[DFT-HSE06] SrCaFeNbO6 in C2/c: calculated direct gap E_g^dir = 2.88 eV
[r²SCAN+U] B8 manganous oxide: calculated direct gap E_g^dir = 2.70 eV